Computed values

NbCo2Ru [P4/mmm]
functional: r²SCAN
density of states N(E) averaged over approximately EF ± 0.2 eV: 0.919 states/eV per atom
average Fermi velocity: 3.498 10⁵ m/s

ZrMoC2 [P4/mmm], +1.5% axial strain in the [001] direction
functional: PBEsol
density of states N(E) averaged over approximately EF ± 0.2 eV: 0.425 states/eV per atom
average Fermi velocity: 6.250 10⁵ m/s
energy difference ΔE with respect to the unstrained lattice: 4.511 meV atom⁻¹
uniaxial stress σ (positive in tension): 8.242 GPa

AuAgSn3 [C2], +4.5% axial strain in the [100] direction
functional: PBE
density of states N(E) averaged over approximately EF ± 0.2 eV: 0.395 states/eV per atom

CdSnTe3 [R3m], +4.5% uniaxial strain along [1-100]
functional: PBEsol
density of states N(E) averaged over approximately EF ± 0.2 eV: 0.591 states/eV per atom

Si2CGe [R3m], -0.75% axial strain in the [11-20] direction
functional: GFN1-xTB (tight binding)
density of states N(E) averaged over approximately EF ± 0.2 eV: 0.126 states/eV per atom
energy difference ΔE with respect to the unstrained lattice: 0.458 meV atom⁻¹
uniaxial stress σ (positive in tension): -1.085 GPa

BaSi2 (barium silicide) [P6/mmm], external pressure of 1.5 GPa
functional: PBEsol
density of states N(E) averaged over approximately EF ± 0.2 eV: 0.556 states/eV per atom

Pb3Ge2Si [P3m1], at 1 GPa
functional: WC
density of states N(E) averaged over approximately EF ± 0.2 eV: 0.152 states/eV per atom

MoRh [R-3m], (0001) biaxial strain, ε = +1%
functional: PBE+SOC
density of states N(E) averaged over approximately EF ± 0.2 eV: 0.911 states/eV per atom
average Fermi velocity: 5.819 10⁵ m/s

BaSrSi4 [I-4m2]
functional: PBEsol
density of states N(E) averaged over approximately EF ± 0.2 eV: 0.293 states/eV per atom

HfWCSi [R3m], (0001) biaxial strain, ε = -1.6%
functional: r²SCAN+rVV10
density of states N(E) averaged over approximately EF ± 0.2 eV: 0.371 states/eV per atom
average Fermi velocity: 3.897 10⁵ m/s

InNaO [P4/mmm], +2% biaxial strain in (001), no Poisson relaxation
functional: PBEsol
density of states N(E) averaged over approximately EF ± 0.2 eV: 0.220 states/eV per atom
average Fermi velocity: 5.604 10⁵ m/s
energy difference ΔE with respect to the unstrained lattice: 3.289 meV atom⁻¹
average in-plane stress (tensile positive): 1.690 GPa

HfWN2 [P4/mmm]
functional: PBE
density of states N(E) averaged over approximately EF ± 0.2 eV: 0.505 states/eV per atom
average Fermi velocity: 6.117 10⁵ m/s